Simulation summary

Formula	Symmetry	System	experimental value	Method	Computed largest E$_g$ near the Fermi energy [eV]	Computed energy separation between the highest filled and lowest empty states [eV]
ordered In$_{0.5}$Al$_{0.5}$P$_{0.5}$As$_{0.5}$	Pm, monoclinic	Ge$_\text{As}$ (site 2 of 3), 1 in every 6 substituted	-	DFT-r2SCAN	1.102	0.000
TiSnSe$_4$	P3m1, trigonal	-	-	r²SCAN+rVV10	0.250	0.250
zinc blende Si$_{0.5}$Ge$_{0.5}$	F$\bar{4}$3m, cubic	-	Si0.5Ge0.5 (alloy, amorphous): optical gap 1.45 eV (film, hydrogenated a-Si,Ge:H, about 50 at.% Ge, glow discharge, Tauc plot)	HSEsol	1.117	1.117
MgY$_2$Te$_4$	P$\bar{6}$m2, hexagonal	neutral Vac$_\text{Te}$ (4-fold site), supercell size: 28 atoms	-	DFT-PBE	0.749	0.749